DFT results

According to LAK ΔSCF on r2SCAN geometries, an O atom (of a hydroxyl; neighbours Zn at 1.99 Å (which has 4 O), Ga at 2.01 Å (4 O), Zn at 2.25 Å (4 O); H at 0.992 Å; 0.99 Å from the defect) at interstitial H (charge +1; as a hydroxyl; nearest metals Zn at 2.4 Å, Ga at 2.4 Å, Zn at 2.6 Å, In at 2.7 Å and Ga at 3.3 Å) in a-In–Ga–Zn–O with cation ratio In:Ga:Zn = 1:1:4 (remark: a learned potential made the glass; includes a lasting rearrangement of the glass; without the cell's charged background, about 0.2 eV higher per unit of positive charge) has a ΔE_B(O 1s) with respect to the pristine-film O average of 1.73 eV. According to r2SCAN+rVV10, the reaction Sr-O + HCl → Sr-Cl + H-O of one molecule with one Sr-O bond in glassy SrTiO3 (one representative site: d(Sr–O) = 2.59 Å, attacked Sr neighbors 7 O, leaving O neighbors 1 Ti + 3 Sr, ∠Sr–O–X = 89°, 97°, 110° from this bond) (remark: this method missed its lab check on reaction energies; a learned potential made the glass; other bonds change too; the search is unsure in glasses with a metal; the molecule falls apart with no barrier; includes a lasting rearrangement of the glass) has an energy change on reaction, starting from the free gas and the gas-free glass (negative when favoured) of -0.38 eV. At the HSE06 level, a Ga_As-N_As pair in zinc-blende GaAs (F-43m) (charge +1, spin 1/2, about C1 symmetry, nucleus: Ga with 3 Ga at 2.46 to 2.56 Å, part of the defect and with the most spin) (remark: the isotropic part lacks core polarization) shows a smallest-magnitude principal value of the ⁶⁹Ga hyperfine tensor of 63.2 MHz, an intermediate-magnitude principal value of the ⁶⁹Ga hyperfine tensor of -193 MHz and a ⁶⁹Ga A-tensor eigenvalue of largest magnitude of -195 MHz. At the PBEsol ΔSCF on r2SCAN+rVV10 geometries level, a C atom (in C2H5O; bonded to 3 H and C) of the adsorbed product of the step OH* + EtOH → OEt* + H2O on hydroxylated wz-ZnO(0001) (5.6 μ-OH nm⁻²) (coverage 0.92 × 10¹⁴ cm⁻²) (remark: not checked against measurements; the slab has an unscreened polarization field; the product may have lower forms) shows a ΔBE C 1s (ref. C bonded to 3 H and C in gas-phase EtOH) of -2.00 eV. According to r2SCAN, a Si_Hf-W_Hf pair in monoclinic HfO2 (ground-state configuration in each charge state) (remark: not checked against measurements) has a relaxation volume of the defect with charge 0 of -2.8 Å^3. According to PBEsol on r2SCAN geometries, an extra Ir atom in amorphous SiOₓ with x = 1.5 (+1 charge state, average over supercells) (remark: not checked against measurements; the glass is a bond-switching model; a lower path may be missing) has a migration barrier over 10 Å from the lowest-energy site of 4.66 eV. According to PBEsol on r2SCAN geometries, vacancy-mediated migration of Mo in cubic PtAl2 (Fm-3m) (on the Al sublattice, in a pair with one Al vacancy) (remark: the same calculation in r2SCAN missed its lab check) has an extrinsic diffusion activation energy (fixed vacancy concentration) of 1.43 eV. At the PBEsol level, diffusion of the interstitial Al along the Σ13 (510)[001] symmetric tilt grain boundary in rock-salt TiN (remark: not checked against measurements; a path might leave an antisite behind) shows a migration energy along [1-50] of 7.57 eV, a lowest-direction migration energy relative to bulk of -1.33 eV and a migration barrier in the easiest direction minus the bulk's, plus the segregation energy of -9.82 eV. According to r2SCAN+rVV10, one HCl molecule in glassy GeS2 (at rest in the deepest energy well of a single cell, centered 3.56 Å from the closest atom of the undisturbed matrix, with a closest contact of 2.33 Å between H and S) (remark: a learned potential made the glass; for the intact gas, which may also react with the glass) has a QTAIM charge of the molecule of -0.06 e, a guest molecule bond length of 1.304 Å, a maximum atomic displacement of the glass of 0.06 Å and a strain energy stored in the glass of 0.01 eV. According to HSE06, a missing C atom near the SiO2/4H-SiC(1-100) interface (site coordinated to 4 Si in the 4H-SiC layer, at a distance of 2.0 Å from interface 1) (remark: one site in one model) has a net magnetic moment (spin only) in charge state 0 of 0.00 μ_B and a nearest Si–Si spacing across the vacancy for q = 0 of 2.62 Å. According to HSE06 + one-dimensional multiphonon theory, a N_O-V_In pair in c-In2O3 (In site with 6 O ligands, mean bond length 2.19 Å, net spin moment 0 μB when the charge is +2 and 1 μB when it is +1) (remark: it has rearranged away from the named sites; one charge is never the lowest (negative U); the host also self-traps holes; the repulsion is overstated; such values missed their lab check badly, and real capture can be far faster) has a hole capture cross-section σ_p at room temperature via direct multiphonon emission, defect charge q = +1 before capture of 1.3e-23 cm², a hole capture cross-section σ_p at 450 K via direct multiphonon emission, defect charge q = +1 before capture of 2e-22 cm², a C_p (300 K, direct multiphonon capture, defect charge q = +1 before capture) of 6.6e-17 cm³/s and an E_a of the hole-capture cross-section σ_p(T) around 300 K (initial charge state q = +1) of 0.18 eV. At the ωB97M-V/C-PCM//B3LYP-D4 level, the aqueous oxidation of the Si-H bond of Si(CH3)3-H (a cluster model of hydrogen-rich SiC or SiCO) by H2O2 (one-step oxidation pathway at c_etchant = 1 M, model with 3 additional explicit H₂O) (remark: this method missed its lab check; the change with temperature is unreliable; B3LYP-D4 and ωB97M-V disagree, so the saddle may be misplaced; probably too high, as this functional overestimates saddles with a long O-O bond) shows a log10(k_Eyring/s⁻¹) per bond at 80 °C with 1 mol/L etchant of -13.5.